First-principles data

With DD-PBE0 on HSE06 geometries, we obtain for Se on Si's site next to interstitial Cl in diamond cubic Si (Fd-3m) (charge 0, spin 1/2, about Cs symmetry, nucleus: Se with 3 Si at 2.41 to 2.47 Å and 1 Cl at 2.69 Å, part of the defect, 2.46 Å from the atom with the most spin) (remark: probably depends on the cell's size; sensitive to the k-mesh; the isotropic part lacks core polarization) an isotropic ⁷⁷Se hyperfine coupling a of 365 MHz and an axial ⁷⁷Se hyperfine coupling b (A∥ = a + 2b) of 23.6 MHz.